Simulation summary

ordered SnSe0.5Te0.5 in P4/nmm; WC; formation energy -0.3 eV/atom
MgCd3SeTe2S in Pm; PET-OMat-S (machine-learned potential); formation energy -0.6 eV/atom
TiSnPtS6 in P3m1; r2SCAN+D3(BJ); formation energy -0.9 eV/atom
ordered In0.75Al0.25P0.25Sb0.75 in Amm2; r2SCAN+SOC; formation energy -0.3 eV/atom